First-principles data

Compound, Case, Method, Electron affinity [eV]
BiSb3Se6, "neutral Se vacancy (site 1 of 6) in a sheet, 20-atom cell", HSE03, 4.5